Calculated properties

We ran r2SCAN+rVV10 on the reaction Ga-N-H* + AlMe3 → Ga-N-AlMe2* + CH4 (next cycle's ligand exchange; following N-H* + GaMe3 → N-GaMe2* + CH4 and then N-GaMe2* + NH3 → N-GaMe(NH2)* + CH4 and then N-GaMe(NH2)* + NH3 → N-Ga(NH2)2* + CH4; the grafted Ga is bonded to one N and one NH2 of the surface) on β-Si₃N₄(0001) surface with 6.0 NH₂/nm² and 6.0 NH/nm² (cell area 1.50 nm²) and found that its H-C distance at the transition state (a bond that the reaction forms) is 1.40 Å, its Al-N distance at the transition state (a bond that the reaction forms) is 1.88 Å, its N-H distance at the transition state (a bond that the reaction breaks) is 1.39 Å, its Al-C distance at the transition state (a bond that the reaction breaks) is 2.19 Å and its lower bound on the transition state's imaginary frequency is 1350 cm-1.